Calculated properties

With r²SCAN, we obtain for Ni3Ag in Pm-3m (cell parameters taken from Ni3In) (remark: without LO-TO splitting) a highest-frequency Γ mode without LO–TO splitting of 239 1/cm.
Calculations on MnCo5As in P4/mmm with PBEsol (remark: doubtful; without LO-TO splitting) yield a highest-frequency Γ mode without LO–TO splitting of 321 1/cm.
Calculations on Li2MgSnSe4 in P2/m with PET-OMAD-S+D3(BJ) (machine-learned potential) (remark: without LO-TO splitting) yield a highest-frequency Γ mode without LO–TO splitting of 332 1/cm.
Calculations on HfZrIn in P4/nmm ((110) biaxial strain, ε_∥ = -3.6%, ε_⊥ = 0) with r²SCAN (remark: without LO-TO splitting) yield a highest-frequency Γ mode without LO–TO splitting of 219 1/cm.
With PBEsol, we obtain for Ca2BiBr in R-3m (remark: without LO-TO splitting) a highest-frequency Γ mode without LO–TO splitting of 196 1/cm.
Calculations on RhPt in Pm-3m with r²SCAN (remark: without LO-TO splitting) yield a highest-frequency Γ mode without LO–TO splitting of 166 1/cm.
Calculations on BaSe2S in P-42_1m (uniaxial strain ε = -2% along [100]) with r²SCAN (remark: without LO-TO splitting) yield a highest-frequency Γ mode without LO–TO splitting of 367 1/cm.
Calculations on ZrTi2Mo in P4/mmm with PBEsol (remark: without LO-TO splitting) yield a highest-frequency Γ mode without LO–TO splitting of 258 1/cm.
Calculations on chalcopyrite MgSiAs2 in I-42d (-1.5% biaxial strain parallel to (001)) with LDA (remark: without LO-TO splitting) yield a highest-frequency Γ mode without LO–TO splitting of 394 1/cm.
Calculations on MgAlGaSnAs4 in I-4 (at 3 GPa) with HISS (remark: without LO-TO splitting) yield a highest-frequency Γ mode without LO–TO splitting of 364 1/cm.
With r²SCAN, we obtain for NiAs-type PtSn in P6_3/mmc (remark: without LO-TO splitting) a highest-frequency Γ mode without LO–TO splitting of 187 1/cm.
With PET-MAD-S 1.6 (machine-learned potential), we obtain for CaAgMgSi2 in I-4m2 (remark: without LO-TO splitting) a highest-frequency Γ mode without LO–TO splitting of 446 1/cm.